Calculations on CO<sub>2</sub> (Fm-3m) with SevenNet-l3i5 (machine-learned potential) (remark: doubtful: it includes the strain energy of another functional's geometry) yield an energy relative to the P42/mnm structure of 3360 meV/atom.
With PET-OMat-S+D3(BJ) (machine-learned potential), we obtain for CSe<sub>2</sub> (Pa-3) an energy relative to the P42/mnm structure of -6.05 meV/atom.